We ran harmonic transition-state theory on RPBE//rev-vdW-DF2 on the elementary step CH₃CH(CH₃)OH* ⟶ CH₃CH(CH₂)OH* + H* on a Ru(0001) surface precovered with 2,3-dimethylbutadiene at 1.3 nm⁻² (1.59 nm² cell, dmbd: 2,3-dimethylbutadiene) (remark: any barrier to entering the layer is left out; may be too fast, as any rise to the separated fragments isn't counted) and found that its log10 of the reactive sticking coefficient at 300 °C, neglecting site blocking by the layer is -14.7.

We ran harmonic transition-state theory on r²SCAN+rVV10//rev-vdW-DF2 on the loss of one O atom from adsorbed HCOOH to the Mo(321) surface, leaving CHOH* and O*, at a fluorine precoverage of 10.8 atoms per nm² (in-plane cell area 1.11 nm²) (remark: the same calculation in rev-vdW-DF2 missed its lab check on clean surfaces' barriers; any barrier to entering the layer is left out) and found that its log10 of the reactive sticking coefficient at 300 °C, neglecting site blocking by the layer is -0.9.